Calculated properties

compound & system & method & remark & result \\
\hline
amorphous HfO$_2$ with 6.7 OH per 100 Å² of surface & reaction C7H18NO3Si* + H* → C7H19NO3Si at a full inhibitor layer of (3-aminopropyl)triethoxysilane (bound by APTES + H* → SiC7H18NO2* + C2H6O; 1.7 per nm²), 1.19 nm² surface unit cell & transition-state theory on optB88-vdW//r2SCAN+rVV10 & r2SCAN+rVV10 missed its lab check on layers' densities and losses; one patch of a glass that a learned potential made; the loss may only thin the layer; the reference surface relaxed to a lower form & log10 of the net rate per site in s⁻¹, ignoring competing reactions (150 °C) -24.8; log10 of the net rate per site in s⁻¹, ignoring competing reactions (250 °C) -15.7; log10 of the net rate per site in s⁻¹, ignoring competing reactions (350 °C) -9.6; log10 of the net rate per site in s⁻¹, ignoring competing reactions (450 °C) -5.1 \\
clean ruthenium (0001) surface & reaction Ru(tmm)(CO)3 → Ru(tmm)(CO)2* + CO* (Ru(tmm)(CO)3 = tricarbonyl(trimethylenemethane)ruthenium) at a full inhibitor layer of benzoic acid (bound by PhCOOH → C7H5O2* + ½ H2; 1.9 per nm²), cell footprint 1.57 nm², gas pressure set to 10 Pa & transition-state theory on r2SCAN+rVV10 & not checked against measurements; from a constrained structure, not a true saddle; the inhibitors move aside, over an unknown barrier; the top is only an upper limit; the top may be a constrained point on the way into the layer; with estimated vibrations & log10 of the net rate per site in s⁻¹, ignoring competing reactions (150 °C) -13.4; log10 of the net rate per site in s⁻¹, ignoring competing reactions (250 °C) -11.0; log10 of the net rate per site in s⁻¹, ignoring competing reactions (350 °C) -9.4 \\